Computed values

With r2SCAN+rVV10, we obtain for Ba₂Nb₅O₉ (001) on top of TaN (101̄0) [P6̄m2] a work of separation of 2.00 J/m², a shortest distance across of 2.20 Å and a contact potential of -2.50 eV. With r2SCAN+rVV10, we obtain for DyH₂ (111) on top of MgF₂ (100) (remark: this method failed a lab check: work of separation) a work of separation of 0.78 J/m². Calculations on monolayer ZrSe3 on V(110) with r2SCAN+rVV10 with HSE06 band edges (remark: the sheet didn't stay whole; this method failed a lab check: a barrier's change between two contacts, against spectra) yield an electron barrier of 0.09 eV and a hole barrier of 1.134 eV. With r2SCAN+rVV10, we obtain for MgPSe₃ (0001) on top of Nb₂O₅ (100) a work of separation of 0.28 J/m², a shortest distance across of 3.01 Å and an interface dipole of -0.13 eV. Calculations on Mo on GaN(0001) with r2SCAN with HSE06 band edges (remark: this method failed its lab check) yield an electron barrier of 0.40 eV and a hole barrier of 2.75 eV. Calculations on AlAs (110) covered by HfTe₂ (0001) with r2SCAN+rVV10 with HSE06 band edges (remark: this method failed a lab check: a barrier's change between two metals on one substrate) yield an electron barrier of 1.07 eV and a hole barrier of 0.91 eV. With r2SCAN+rVV10 with HSE06 band edges, we obtain for ML HfSe₂ supported on NbSe₂ (remark: this method failed a lab check: a barrier's change between two contacts, against spectra) an electron barrier of 0.888 eV and a hole barrier of 0.248 eV. Calculations on NiCl₂ (0001) covered by V₃B₄ (001) with r2SCAN+rVV10 with HSE06 band edges (remark: this method failed a lab check: a barrier's change between two metals on one substrate) yield an electron barrier of 1.18 eV and a hole barrier of 3.05 eV. With r2SCAN+rVV10 with HSE06 band edges, we obtain for Pnma SrRuO3(100) on F-43m SiGe(110) (remark: this method failed a lab check: a barrier's change between two metals on one substrate) an electron barrier of 0.84 eV and a hole barrier of 0.17 eV. With HSE06+SOC, we obtain for In0.625Al0.375As0.0625P0.9375/Zn0.875Mg0.125S0.0625Se0.9375 on In0.1875Al0.8125As(110) a hole barrier from the first layer into the second of 0.449 eV, a calculated first layer's gap of 2.170 eV and a calculated second layer's gap of 2.312 eV. Calculations on cubic ZrO₂ (111) covered by SiB₃ (110) with r2SCAN+rVV10 with HSE06 band edges yield a valence offset (film less substrate) of 3.06 eV and a conduction offset (film less substrate) of 0.26 eV. Calculations on Cr3Si on GaAs(110) with r2SCAN yield an interface energy of 1.99 J/m². With r2SCAN+rVV10, we obtain for TaSi₂ (101̄0) on top of CaZrO₃ (001) a shortest distance across of 1.74 Å and an interface dipole of 1.05 eV. With HSE06+SOC, we obtain for a Si₁₋ₓGeₓ (x = 0.5)/Si₁₋ₓSnₓ (x = 0.09375) heterostructure grown on Si₀.₅Ge₀.₅(001) an electron barrier from the first layer into the second of -0.250 eV, a hole barrier from the first layer into the second of 0.121 eV, a calculated first layer's gap of 0.968 eV and a calculated second layer's gap of 0.839 eV. With r2SCAN+rVV10 with HSE06 band edges, we obtain for ZnSe (110) covered by NaMgF₃ (010) a valence offset (film less substrate) of -4.45 eV and a conduction offset (film less substrate) of 2.82 eV. With r2SCAN+rVV10, we obtain for SrO (100) on top of CaSnF₆ (112̄0) a work of separation of 0.55 J/m², a shortest distance across of 2.16 Å and an interface dipole of -0.61 eV. Calculations on SiTe₂ (101̄0) on top of ZnSiAs₂ (110) with r2SCAN+rVV10 (remark: this method failed a lab check: work of separation) yield a work of separation of 0.53 J/m². With r2SCAN+rVV10, we obtain for R-3m Sb2Te3(0001) on P21 HfZrO4(001) [ferroelectric hafnia (100)] a work of separation of 0.34 J/m², a shortest distance across of 3.21 Å and an interface dipole of -0.39 eV. Calculations on an InAs₁₋ₓPₓ (x = 0.5625)/InₓAl₁₋ₓAs (x = 0.6875) heterostructure grown on InP(001) with HSE06+SOC yield an electron barrier from the first layer into the second of 0.169 eV, a hole barrier from the first layer into the second of -0.062 eV, a calculated first layer's gap of 0.896 eV and a calculated second layer's gap of 1.003 eV. Calculations on HfS₂ (0001) covered by c-BN (110) with r2SCAN+rVV10 with HSE06 band edges yield a valence offset (film less substrate) of -1.19 eV and a conduction offset (film less substrate) of 2.75 eV. With r2SCAN+rVV10, we obtain for W₂C (010) on top of BaCO₃ (100) a shortest distance across of 1.93 Å and an interface dipole of 1.73 eV. With r2SCAN+rVV10, we obtain for MgAl2Se4 on GeS a binding energy of 14.19 meV/Å², a spacing of 3.499 Å and an interface dipole of -0.128 eV. With r2SCAN with hybrid band edges, we obtain for amorphous Mg₀.₈Al₀.₂O₁.₁/Ge (remark: a learned potential made the glass; this method failed its lab check) an electron barrier of 2.696 eV and a hole barrier of 2.753 eV. Calculations on TaPd3 on InAs(001) with r2SCAN yield an interface energy of 0.59 J/m². Calculations on KPrS₂ (0001) covered by TaO₂ (110) with r2SCAN+rVV10 with HSE06 band edges (remark: this method failed a lab check: a barrier's change between two metals on one substrate; 4f levels left out) yield an electron barrier of 2.75 eV and a hole barrier of 0.32 eV. Calculations on SrMg₂N₂ (0001) covered by LiO (0001) with r2SCAN+rVV10 with HSE06 band edges yield a valence offset (film less substrate) of -1.42 eV and a conduction offset (film less substrate) of 0.00 eV. With r2SCAN+rVV10 with HSE06 band edges, we obtain for Bi₄O₇ (010) covered by Cs₂S₃ (110) a valence offset (film less substrate) of 1.08 eV and a conduction offset (film less substrate) of 1.41 eV. Calculations on MgO (100) on top of CdSiAs₂ (101) with r2SCAN+rVV10 yield a work of separation of 0.30 J/m², a shortest distance across of 2.36 Å and an interface dipole of -0.79 eV. Calculations on Ag₂BaSnS₄ (010) covered by Zr (101̄0) with r2SCAN+rVV10 with HSE06 band edges (remark: this method failed a lab check: a barrier's change between two metals on one substrate) yield an electron barrier of 0.46 eV and a hole barrier of 0.86 eV. Calculations on Ir (111) on an aluminium diboride-type MgB₂ (101̄1) substrate with r2SCAN+rVV10 yield a spacing of 1.46 Å. With r2SCAN+rVV10, we obtain for InAs (110) on top of HfS₃ (001) a work of separation of 0.20 J/m², a shortest distance across of 2.31 Å and an interface dipole of -0.72 eV. With r2SCAN+rVV10, we obtain for Immm Ti3B4(001) on P42/mnm ZnF2(110) (remark: this method failed a lab check: work of separation) a work of separation of 1.58 J/m².